Relaxed structures from a DFT study of the aqueous cleavage of the Al-O bond of AlCl2(H2O)-OAl(OH)2(H2O) (a cluster model of Al2O3) by OH⁻; 3 further explicit waters, hydrolysis

They can include metastable forms and fragments. Learned potentials proposed many of the starting structures.

The reactants' complex (2 Al, 2 Cl, 13 H and 9 O atoms, charge -1, singlet), relaxed in B3LYP-D4 in a continuum of water:
26
pbc="F F F"
O 1.119 -3.274 -0.384
Al 1.062 -1.528 -0.361
O 1.078 -0.726 -1.928
O 2.451 -0.874 0.496
O -0.459 -1.013 0.508
Al -2.171 -1.443 0.245
O -2.97 -0.014 -0.341
Cl -3.012 -2.165 2.111
Cl -2.195 -3.052 -1.22
O 0.808 1.98 -1.535
O -1.63 2.367 -0.241
O 2.274 1.756 0.877
O -0.248 1.21 1.844
H 0.32 -3.747 -0.656
H 0.451 -1.035 -2.595
H 2.702 -1.309 1.323
H 2.46 0.782 0.755
H -3.929 -0.012 -0.465
H -0.342 -0.164 1.066
H 0.873 1.013 -1.742
H -0.82 2.237 -0.791
H -2.152 1.536 -0.35
H 3.077 2.149 1.25
H 1.377 2.074 -0.742
H -0.795 1.747 1.217
H 0.674 1.505 1.66

The products' complex (2 Al, 2 Cl, 13 H and 9 O atoms, charge -1, singlet), relaxed in B3LYP-D4 in a continuum of water:
26
pbc="F F F"
O -0.288 0.309 -1.349
Al 0.626 1.627 -0.461
O -0.373 3.058 -0.481
O 2.153 1.829 -1.303
O 0.942 0.95 1.131
Al -2.697 0.053 1.278
O -2.659 -0.147 -0.473
Cl -3.008 2.18 1.73
Cl -4.331 -1.089 2.154
O 0.966 -1.948 -1.364
O -0.183 -2.821 0.963
O -1.195 -0.52 1.945
O 3.381 -0.612 -1.266
H 0.177 -0.599 -1.402
H -1.168 3.032 0.073
H 2.146 2.205 -2.194
H -0.587 -1.995 1.353
H -3.378 0.214 -1.01
H 1.304 1.541 1.805
H -1.253 0.136 -1.061
H 0.39 -3.175 1.659
H 1.88 -1.597 -1.235
H -0.401 0.031 1.722
H 0.67 -2.311 -0.493
H 3.89 -0.655 -0.442
H 2.997 0.305 -1.282

The products' complex (2 Al, 2 Cl, 13 H and 9 O atoms, charge -1, singlet), relaxed in B3LYP-D4 in a continuum of water:
26
pbc="F F F"
O 4.227 0.513 -0.791
Al 2.537 0.199 -0.466
O 1.397 0.967 -1.59
O 1.975 0.681 1.144
O 2.226 -1.542 -0.588
Al -1.654 -0.916 0.243
O -0.908 -0.145 -1.387
Cl -2.39 -1.997 2.211
Cl -2.68 -2.508 -1.214
O -0.095 -2.07 0.366
O -2.254 2.595 0.997
O -3.067 0.235 0.2
O -0.619 0.406 1.242
H 4.527 1.432 -0.792
H 1.34 1.932 -1.605
H 2.436 0.335 1.92
H -2.07 3.14 0.217
H -1.024 -0.702 -2.173
H 2.398 -1.989 -1.428
H 0.003 0.316 -1.457
H -2.705 1.768 0.642
H 0.036 -2.484 1.232
H -3.845 -0.102 0.663
H 0.824 -1.864 -0.035
H 0.388 0.485 1.223
H -1 1.315 1.226

The reactants' complex (2 Al, 2 Cl, 13 H and 9 O atoms, charge -1, singlet), relaxed in B3LYP-D4 in a continuum of water:
26
pbc="F F F"
O 0.824 -1.088 2.503
Al 0.659 -2.223 1.157
O -1.049 -2.223 0.703
O 1.467 -3.757 1.311
O 1.391 -1.417 -0.285
Al 1.034 0.306 -1.048
O 0.494 1.921 -1.703
Cl 3.297 0.9 -0.672
Cl 1.527 -0.553 -3.204
O -1.819 2.063 1.212
O -2.093 2.063 -1.469
O 0.587 0.942 0.763
O -0.84 -0.392 -1.193
H 1.649 -1.1 3.007
H -1.708 -2.11 1.402
H 1.259 -4.319 2.069
H -0.303 1.362 0.92
H 0.828 2.079 -2.595
H 2.2 -1.805 -0.646
H -1.731 2.95 1.592
H -1.106 2.15 -1.672
H -2.58 2.49 -2.188
H 0.728 0.304 1.517
H -2.08 2.207 0.27
H -1.533 0.298 -1.263
H -1.101 -1.049 -0.485
